DFT results

According to DFT-r2SCAN, tetragonal Mo₅W₄ (I4/mmm) has an elastic constant C11 of 523 GPa, an elastic constant C12 of 181 GPa, an elastic constant C13 of 181 GPa, an elastic constant C33 of 523 GPa, an elastic constant C44 of 126 GPa and an elastic constant C66 of 126 GPa.
According to DFT-r2SCAN, orthorhombic Sn₂Pd₂NbSc (Pmn2₁) has an elastic constant C44 of 64.8 GPa, an elastic constant C55 of 65.0 GPa and an elastic constant C66 of 45.9 GPa.